Crystal  System  Theory  Remark  Zinc-67 quadrupolar coupling C_Q [MHz]
amorphous InGaZnO₄ cooled from the melt at 270 K/ps  Zn atom (bonded to 4 O; to 3 O without the defect; 3.22 Å from the defect) at an O vacancy (charge 0; the missing O was bonded to 2 In and 1 Ga; nearest metals Ga at 1.1 Å, In at 2.0 Å, In at 3.0 Å, Zn at 3.2 Å and In at 3.6 Å)  HSE06 on r²SCAN geometries  such values missed their lab check; a learned potential made the glass; includes a lasting rearrangement of the glass  12.1